Computed values

BaLaInTe3 [Imm2, #44] by r2SCAN with spin-orbit coupling => r2SCAN+SOC band gap 0.88 eV